DFT results

α-SnO (P4/nmm), In on Sn's site next to Y on Sn's site, charge 0 by DFT (r2SCAN) -> net Bader charge of one tin atom located 4.2 Å from the centre of the defect 1.29 e, average net Bader charge of 2 tin atoms at a distance of 4.6 Å from the defect centre 1.32 e, net Bader charge of one tin atom located 4.7 Å from the centre of the defect 1.32 e, net Bader charge of one tin atom located 4.8 Å from the centre of the defect 1.32 e, net Bader charge of one tin atom located 5.3 Å from the centre of the defect 1.32 e
tin interstitial in amorphous HfO2, q = +3, average of the lowest-energy sites of the cells by DFT (r2SCAN) (remark: a learned potential made the glass) -> Q_B(Sn) 1.93 e, net spin moment 1 Bohr magnetons
ZnO, defect pair of an Ag atom occupying a Zn lattice site and a Sn atom occupying a Zn lattice site, charge +1, atom: Sn with 5 O at 1.97 to 2.11 Å, part of the defect by DFT (r2SCAN) -> ground-state Bader charge of Sn 2.40 e
Ti2CN (I41/amd), one added atom of tin, ordered alloy, replacing one N, which is displaced (kick-out) by DFT (r2SCAN) -> net Bader charge of tin -0.29 e, local magnetic moment on Sn 0 Bohr magnetons, relaxation volume 30.0 Å^3, closest Sn-C contact 2.15 Å, closest Sn-Ti contact 2.45 Å
tin interstitial in amorphous Ti35Al15N50, relaxed from the largest voids, site-averaged by DFT (r2SCAN) (remark: a learned potential made the glass) -> net Bader charge on Sn in the relaxed resting position -0.32 e, atomic volume of Sn at its relaxed site from Bader analysis 25.2 Å^3, on-site magnetic moment of tin in its relaxed configuration 0 Bohr magnetons, minimum interatomic distance to Sn at its resting site 2.31 Å